Computed values

Calculations on a neutral C interstitial in TiV3O6 (R3m) (30-atom cell) with MGGAC yield a mean density of states in a window of roughly ±0.4 eV centred on EF of 0.297 states/eV per atom, a spin polarisation near the Fermi level of 57.36 %, a net spin magnetization integrated over the cell of 6.985 μB and a largest single-site spin moment (m_max) of 1.962 μB.
Calculations on a copper-for-gold substitution in Sc3NiAu2 (P4/mmm, no. 123) (1 out of 8) with vdW-DF-cx yield a mean density of states in a window of roughly ±0.4 eV centred on EF of 0.787 states/eV per atom.
Calculations on WPd2Pt (Fmmm, no. 69) with SOGGA yield a mean density of states in a window of roughly ±0.4 eV centred on EF of 0.581 states/eV per atom and an energy relative to the composition-weighted average of WPd3 and WPt3 in their I4/mmm forms of -15.90 meV atom⁻¹.
Calculations on CrPd2Au (P4/mmm) with DFT-PBEsol yield a mean density of states in a window of roughly ±0.4 eV centred on EF of 0.909 states/eV per atom, a spin polarisation near the Fermi level of 74.16 %, a G_VRH of 76.86 GPa, a Hill-averaged Young's modulus of 202.3 GPa, a C11 of 252.4 GPa and a C12 of 136.1 GPa.
Calculations on Ge substituting for Ta in 2H-TaSe2 (P63/mmc) (1 in 8) with vdW-DF (remark: doubtful: the cells may differ in a second way, such as a distortion that only some of them made, so their differences needn't come from the stated change) yield a mean density of states in a window of roughly ±0.4 eV centred on EF of 0.627 states/eV per atom.
Calculations on TiRh5As (P4/mmm, no. 123) with rev-vdW-DF2 yield a mean density of states in a window of roughly ±0.4 eV centred on EF of 0.818 states/eV per atom.
With HISS, we obtain for TiAl3 (I4/mmm) a mean density of states in a window of roughly ±0.4 eV centred on EF of 0.267 states/eV per atom.
Calculations on Y substituting for Hf in HfZrZn4 (F-43m) (1 in 4) with DFT (LDA) yield a mean density of states in a window of roughly ±0.4 eV centred on EF of 0.910 states/eV per atom.
Calculations on Ti2WNi (P4/mmm) with DFT (r2SCAN) yield a mean density of states in a window of roughly ±0.4 eV centred on EF of 0.881 states/eV per atom.
Calculations on a tin-for-aluminum substitution in W6IrAl (Pm-3, no. 200) (1 out of 4) with DFT-PBEsol yield a mean density of states in a window of roughly ±0.4 eV centred on EF of 0.730 states/eV per atom.
Calculations on a neutral zinc vacancy in Sc3Co2Zn3 (P-62m, no. 189) (24-atom supercell) with DFT-PBEsol yield a mean density of states in a window of roughly ±0.4 eV centred on EF of 0.762 states/eV per atom.
With r2SCAN+rVV10, we obtain for an iron-for-silicon substitution in CsCl-type cobalt monosilicide (Pm-3m, no. 221) (1 out of 16) a mean density of states in a window of roughly ±0.4 eV centred on EF of 0.452 states/eV per atom, a spin polarisation near the Fermi level of -57.08 %, a net spin magnetization integrated over the cell of 19.41 μB and a largest single-site spin moment (m_max) of 3.126 μB.
Calculations on a neutral arsenic vacancy (site 2 of 2) in In5N2As2Sb (Cm, no. 8) (30-atom supercell) with DFT (r2SCAN) yield a mean density of states in a window of roughly ±0.4 eV centred on EF of 0.121 states/eV per atom.
Calculations on the (110) surface of PtGe2 (Pnnm) (4.2 Å film) with WC yield a mean density of states in a window of roughly ±0.4 eV centred on EF of 0.766 states/eV per atom.
With hybrid DFT (HSE06), we obtain for a neutral Al-on-Ni antisite in Ni2Cu3Al3 (P-62m) (24-atom cell) a mean density of states in a window of roughly ±0.4 eV centred on EF of 0.151 states/eV per atom.
With DFT-PBEsol, we obtain for a platinum-for-copper substitution (next to 7 Cu, 4 Ga and 1 Ge) in Cu4GaGe (Imma, no. 74) (doped with 6.25% platinum) a mean density of states in a window of roughly ±0.4 eV centred on EF of 0.248 states/eV per atom.